Simulation summary

Crystal, Symmetry, Functional, Nearest neighbours (Mg–Pd) [Å], Nearest neighbours (Pt–Pt) [Å]
Pt₄Pd₃Mg₂, C2/m, DFT-r2SCAN, 2.76, 2.76